{"compound": "pristine Cu(111) after an uptake of 4.6 F atoms nm⁻²", "system": "recoil ejection of CuF from the surface, kick along the outward normal to the group CuF as a whole with ligands that it shared with its neighbours, which has 9 Cu-Cu and 2 F-Cu bonds to the surface and whose Cu lies 1.45 Å below the highest atom, 0.66 nm² cell at 0 K, one trajectory after a recoil of 5.387 eV", "method": "r²SCAN molecular dynamics", "remark": "may be off, as the trajectory didn't conserve energy well", "kinetic energy of the CuF along the normal (at 155.03 fs) [eV]": 0.87}
{"compound": "bare Mo(110) surface", "system": "reaction Mo(C6H6)2 → C12H11Mo* + H* (by C-H scission) at a full inhibitor layer of acetylacetone (enol) (bound by Hacac → C5H7O2* + ½ H2; 3.3 per nm²), less one molecule per cell,, surface cell area 1.54 nm²", "method": "rev-vdW-DF2//r²SCAN+rVV10", "remark": "not checked against measurements; a spectator ligand has slipped on or left its metal; a structure isn't fully relaxed", "reaction energy (from the separated reactants to the adsorbed products) [eV]": 0.32}
{"compound": "amorphous In-Ga-Zn oxide (In:Ga:Zn = 5:1:3)", "system": "O atom (bonded to 1 In and 2 Ga; 3.49 Å from the defect) at an O vacancy holding two H (charge +2; as one H on metal and a hydroxyl; the missing O was bonded to 3 In and 1 Ga; nearest metals Ga at 1.8 Å, In at 2.3 Å, In at 2.3 Å, In at 2.3 Å and In at 3.5 Å)", "method": "LAK on r²SCAN geometries", "remark": "such values missed their lab check; a learned potential made the glass", "quadrupole coupling C_Q of ¹⁷O [MHz]": -4.55}
{"compound": "C2/m β-Ga₂O₃ as a free-standing (001) film of 6 cation layers", "system": "Miller indices referred to a 12.2 × 3.0 × 5.8 Å cell, 2×1 surface cell, 2 NH₃ adsorbed per 37 Å² cell on each surface", "method": "r²SCAN+rVV10", "remark": "not checked against measurements; sensitive to the arrangement of H; the k-mesh can miss a band edge", "ionisation energy (face with the higher vacuum level) [eV]": 6.11, "ionisation energy (face with the lower vacuum level) [eV]": 5.68, "electron affinity (face with the higher vacuum level) [eV]": 3.27, "electron affinity (face with the lower vacuum level) [eV]": 2.84, "calculated band gap (counting any surface states) [eV]": 2.84}